First-principles data

Within DFT (r2SCAN), V_O in a-In-Mg-Zn-O (In:Mg:Zn = 3:1:2) (11 sampled sites that can trap electrons, Fermi level at the conduction band minimum) (remark: a learned potential made the glass; not checked against measurements) is found to have a share of sites most stable in charge state +2 of 91 % and a share of sites most stable in charge state 0 of 9 %.